Compound & Space group & Method & C$_{11}$ [GPa] & C$_{12}$ [GPa] & C$_{44}$ [GPa] \\
\hline
RhSbF$_6$ & #225 & r2SCAN meta-GGA & 236 & 22.6 & 11.0 \\